Simulation summary

1. Li4Mg3Hg [#229]: MACE-MPA-0 (machine-learned potential) shear modulus (Hill average) 14.71 GPa, Young's modulus (Hill average) 36.65 GPa, highest zone-centre vibration of the computed cell 343.6 cm⁻¹, energy of mixing from LiHg and LiMg in the Pm-3m structure -8.779 meV/atom, Poisson's ratio (Hill average) 0.246